Simulation summary

- LaTiAs2 in R-3m: r2SCAN modulus of the titanium nuclear quadrupole coupling e²Qq/h 7.22 MHz, maximum titanium nuclear quadrupole resonance (NQR) frequency 1.55 MHz, electric field gradient V_zz at As -0.30 ×10²¹ V/m², arsenic electric field gradient (EFG) asymmetry parameter 0.00, modulus of the arsenic nuclear quadrupole coupling e²Qq/h 2.24 MHz, maximum arsenic nuclear quadrupole resonance (NQR) frequency 1.12 MHz
- C2 Ca1 Mn2 in I4/mmm: r2SCAN modulus of the manganese nuclear quadrupole coupling e²Qq/h 47.3 MHz, maximum manganese nuclear quadrupole resonance (NQR) frequency 14.2 MHz, electric field gradient V_zz at C 0.91 ×10²¹ V/m², carbon electric field gradient (EFG) asymmetry parameter 0.00
- B1 Pd1 Rh2 Sc1 in P4/mmm: r2SCAN modulus of the boron nuclear quadrupole coupling e²Qq/h 0.364 MHz, maximum boron nuclear quadrupole resonance (NQR) frequency 0.182 MHz
- Fe2 N1 Ru1 Zn1 in P4/mmm: r2SCAN modulus of the nitrogen nuclear quadrupole coupling e²Qq/h 0.232 MHz, maximum nitrogen nuclear quadrupole resonance (NQR) frequency 0.174 MHz
- LiScSi2O6 pyroxene in C2/c: r2SCAN modulus of the scandium nuclear quadrupole coupling e²Qq/h 6.65 MHz, maximum scandium nuclear quadrupole resonance (NQR) frequency 1.34 MHz, electric field gradient V_zz at Si -2.42 ×10²¹ V/m², silicon electric field gradient (EFG) asymmetry parameter 0.45
- Ni4CuZn in Cmmm: r2SCAN modulus of the zinc nuclear quadrupole coupling e²Qq/h 2.51 MHz, maximum zinc nuclear quadrupole resonance (NQR) frequency 0.743 MHz
- Os1 Pt1 Sb2 Zr2 in I-42d: r2SCAN modulus of the antimony nuclear quadrupole coupling e²Qq/h 106 MHz, maximum antimony nuclear quadrupole resonance (NQR) frequency 28.9 MHz
- Ba1 Cl6 La1 Na1 in P-31c: r²SCAN+rVV10 modulus of the barium nuclear quadrupole coupling e²Qq/h 6.39 MHz, maximum barium nuclear quadrupole resonance (NQR) frequency 3.20 MHz, electric field gradient V_zz at La 2.10 ×10²¹ V/m², lanthanum electric field gradient (EFG) asymmetry parameter 0.00, modulus of the lanthanum nuclear quadrupole coupling e²Qq/h 10.4 MHz, maximum lanthanum nuclear quadrupole resonance (NQR) frequency 2.24 MHz